Computed values

Q: What does rev-vdW-DF2 give for the reaction Hf(NH3)(Cp)* → Hf(NH2)(Cp)* + H* on Hf/N-terminated HfN(100) (remark: this method puts whole depositions too far uphill)?
A: The reaction energy with each species adsorbed separately is -1.89 eV.

Q: What does RPBE on r²SCAN geometries give for dissolved Cr in RhAl [Pm-3m] (rich limits set by the pure elements or spontaneous vacancies, ignoring other compounds) (remark: the same calculation in r2SCAN missed its lab check)?
A: The equilibrium activation energy for diffusion by the Al vacancy mechanism, relative to its most stable site (Rh-rich limit) is 2.73 eV and the Q (V_Al mechanism, equilibrium, Al-rich, from the most stable site) is 5.56 eV.

Task: estimate the r²SCAN+rVV10 on rev-vdW-DF2 geometries result for an ordered monolayer of the phosphonic acid C6H6F9O3P (R-PO(OH)2 → RPO3H* + ½ H2, R = 1H,1H,2H,2H-perfluorohexyl) on clean Co(0001) (3.17 molecules per nm², 1 per cell) (remark: not checked against measurements).
Answer: monolayer formation energy per molecule from the uncoated substrate and the vapor (negative values favorable) -2.21 eV and work function of the surface without the monolayer 5.14 eV

Task: estimate the r²SCAN+rVV10 result for the band of the torsion of CH3 bonded to N (4 modes per cell) at the reacting site after the step Ti(NMe2)4 → Ti(NMe2)3* + NMe2* on Ru(0001), with a quarter layer of O in hcp hollows (2×2) (1.0 nm² cell) (remark: not checked against measurements; the product may have lower forms).
Answer: IR intensity per cell with the field normal to the surface 13 km/mol